Task: estimate the r2SCAN meta-GGA result for SnO2 [P42/mnm, #136] (rutile type, tensile loading in the [100] direction, transverse and shear stresses relaxed) (remark: past the first instability in r2SCAN).
Answer: bond distance r_Sn–O (bond with the largest elongation, ε_tensile = 25%) 2.323 angstrom, bond distance r_Sn–O (bond with the largest elongation, ε_tensile = 27.5%) 2.367 angstrom, bond distance r_Sn–O (bond with the largest elongation, ε_tensile = 30%) 2.413 angstrom, bond distance r_Sn–O (bond with the largest elongation, ε_tensile = 32.5%) 2.459 angstrom and bond distance r_Sn–O (bond with the largest elongation, ε_tensile = 35%) 2.509 angstrom